Na3LaAl2P4 [P2/m] by r2SCAN meta-GGA → heat of formation -0.88 eV/atom
CaRu3B2 [P6/mmm] by DFT (PBEsol) → heat of formation -0.25 eV/atom
BaMgZnAs2 [Cmme] by r2SCAN meta-GGA → heat of formation -0.96 eV/atom
RbBi2F7 [C2/m] by r2SCAN+rVV10 → heat of formation -2.73 eV/atom
Rb2O2 [P4_2/mnm] by r2SCAN meta-GGA → heat of formation -1.09 eV/atom; vs measured: Rb2O2 (Immm): formation enthalpy = -472 kJ/mol, or -1.223 eV/atom (298 K)
NaCo4O5 [Pm] by r2SCAN+U → heat of formation -1.32 eV/atom
TiMn5Ga3Sn [Pm] by r2SCAN+rVV10 → heat of formation -0.19 eV/atom
ThMnOsGe2 [I-4m2] by r2SCAN meta-GGA → heat of formation -0.55 eV/atom
LiRhTl2 [Cmcm] by r2SCAN meta-GGA → heat of formation -0.10 eV/atom
RhPtAg2Cd4 [P4/mmm] by r2SCAN meta-GGA → heat of formation -0.18 eV/atom
Rb2CuTaS4 [Fddd] by HSE06 hybrid DFT → heat of formation -1.23 eV/atom
CsLu6SbS11 [Pm] by r2SCAN+rVV10 → heat of formation -2.02 eV/atom
MgCoGe2 [Cmcm] by r2SCAN meta-GGA → heat of formation -0.12 eV/atom
ScPtCd [Cmcm] by r2SCAN meta-GGA → heat of formation -0.88 eV/atom
URhC2 [Pmmn] by r2SCAN meta-GGA → heat of formation -0.17 eV/atom
GaTeCl [P3m1] by r2SCAN+rVV10 → heat of formation -0.84 eV/atom